Calculated properties

ScCu3Ga2 in P63/mmc, Hf substituting for Sc, 1 in 6 by HSE06 → energy of substitution 0.41 eV
Hf2TiSe2Te4, As substitutional on Te (next to 3 Hf) in a sheet, 1/12 substitution by PET-OMat-S (machine-learned potential) → energy of substitution 0.88 eV
Si7C3 in Cm, Bi substitutional on Si (site 4 of 7), 1/21 substitution by PBEsol → energy of substitution 1.91 eV
indium telluride In3Te4 in P-43m, Pb substitutional on In, 1/12 substitution by PET-OMat-S (machine-learned potential) → energy of substitution -0.12 eV
Y2VPO8 in I-4m2, Ge substituting for P, 1 in 4 by PBEsol → energy of substitution 5.24 eV
HMnOCl in Cmc21, Zn substitutional on Mn, 1/8 substitution by MS-B86bl (remark: doubtful: it includes the strain energy of another functional's geometry) → energy of substitution 0.75 eV
In3Ga2PSb4 in R3m, Bi substitutional on Sb (site 2 of 4), 1/16 substitution by PBEsol → energy of substitution 0.32 eV
scandium zirconium nitride Sc2ZrN3 in P-3m1, Mo substitutional on Zr, 1/4 substitution by r2SCAN+SOC → energy of substitution 3.22 eV
lanthanum cobalt carbide LaCoC2 in Amm2, Ni substitutional on Co, 1/8 substitution by PET-OMat-S (machine-learned potential) → energy of substitution -0.09 eV
zircon-type ZrSiO4, S substitutional on O, 1/32 substitution by PBEsol (remark: doubtful: the cell isn't fully relaxed) → energy of substitution 5.13 eV
RuIr3 intermetallic in I4/mmm, Fe substitutional on Ir (site 2 of 2), 1/24 substitution by HSE06 (remark: doubtful) → energy of substitution -0.14 eV
chromium carbide Cr23C6 in Fm-3m, B substitutional on C, 1/6 substitution by r2SCAN → energy of substitution -0.23 eV
CdZn3Se3Te in R3m, Ag substitutional on Cd, 1/4 substitution by PBEsol → energy of substitution 1.41 eV
ordered Hf0.2Ti0.8C in R-3m, W substitutional on Hf, 1/4 substitution by PET-OMAD-S (machine-learned potential) → energy of substitution 0.94 eV
molybdenum chromium carbide MoCrC2 in P-3m1, Ni substitutional on Cr (site 1 of 2), 1/8 substitution by MACE-MPA-0 (machine-learned potential) → energy of substitution 1.50 eV
titanium nickel germanide TiNi3Ge2 in P63/mmc, Si substitutional on Ge, 1/12 substitution by HSE06 (remark: doubtful: it includes the strain energy of another functional's geometry) → energy of substitution -0.52 eV
Ta2AgCuAl2 intermetallic in Pm, Sc substitutional on Ta (next to 2 Ag, 7 Al, 3 Cu and 4 Ta), 1/12 substitution by MACE-MPA-0 (machine-learned potential) → energy of substitution -0.42 eV
Ga6P4AsSb in Pm, Te substituting for As, 1 in 4 by BEEF-vdW (remark: doubtful: it includes the strain energy of another functional's geometry) → energy of substitution 0.94 eV
Hf2Sn2S3Se5 in P3m1, Br substitutional on Se (site 3 of 5), 1/15 substitution by MACE-MPA-0+D3(BJ) (machine-learned potential) → energy of substitution -0.51 eV
Y2IrNi intermetallic in Fm-3m, Ca substitutional on Y, 1/16 substitution by PBEsol → energy of substitution 0.86 eV
NbRu2Al in Fm-3m, Fe substituting for Ru, 1 in 16 by HSE06 → energy of substitution 2.04 eV
MgPd9Zn2 in P4/mmm, Al substituting for Zn, 1 in 8 by HSE06 (remark: doubtful: it includes the strain energy of another functional's geometry) → energy of substitution -1.31 eV
yttrium scandium selenide YScSe2 in P4/mmm, Cl substitutional on Se (next to 2 Sc and 4 Y), 1/16 substitution by PBEsol → energy of substitution 1.00 eV
In2Al2NP3 in Pmm2, As substitutional on P (site 1 of 2), 1/12 substitution by r2SCAN → energy of substitution 0.25 eV
zirconium tantalum nitride Zr5TaN6 in Pm, As substitutional on N (next to 1 Ta and 5 Zr), 1/12 substitution by WC (remark: doubtful: it includes the strain energy of another functional's geometry) → energy of substitution 5.50 eV
K2TeS3 in P21/c, Nb substituting for Te, 1 in 4 by HSE06 (remark: doubtful: it includes the strain energy of another functional's geometry) → energy of substitution -2.51 eV
SrB2F8 in C2/m, Al substituting for B, 1 in 8 by r2SCAN+D3(BJ)-ATM → energy of substitution -1.98 eV
kesterite Cu2ZnGeTe4, Ga substitutional on Zn, 1/4 substitution by HSE06 (remark: doubtful: it includes the strain energy of another functional's geometry) → energy of substitution 0.85 eV
fluorite-type CoSi2, Cd substitutional on Co, 1/16 substitution by PET-OMat-S (machine-learned potential) → energy of substitution 3.77 eV
Y6RhZn in C2/m, Ga substituting for Zn, 1 in 4 by PBEsol → energy of substitution -0.41 eV
barium niobium oxide Ba2Nb5O9 in P4/mmm, In substitutional on Nb (5-fold site), 1/10 substitution by LDA (remark: doubtful: it includes the strain energy of another functional's geometry) → energy of substitution 2.86 eV
CaMg2La intermetallic in Fm-3m, Sc substitutional on Ca, 1/8 substitution by r2SCAN → energy of substitution 0.29 eV